Calculated properties

PBEsol run on Fe2Co (P-6m2), (11-20)-oriented surface, 3.6 Å film (remark: doubtful: the cells may differ in a second way, such as a distortion that only some of them made, so their differences needn't come from the stated change) finished: DOS within ~0.2 eV of EF = 0.934 states/eV per atom, spin polarization around the Fermi energy = -55.66 %
optB88-vdW run on V3B3C (Cmcm), (001)-oriented surface, 7.4 Å film finished: DOS within ~0.2 eV of EF = 0.563 states/eV per atom
PBEsol+SOC run on LiCe2O3H (Immm), (100)-oriented surface, 3.4 Å film finished: DOS within ~0.2 eV of EF = 1.668 states/eV per atom, largest atomic spin magnetic moment = 0.822 μB, max. abs. orbital moment on a single atom = 0.626 μB
PBEsol run on NbCuAl (I4mm), (100) surface, 7.2 Å film finished: DOS within ~0.2 eV of EF = 0.698 states/eV per atom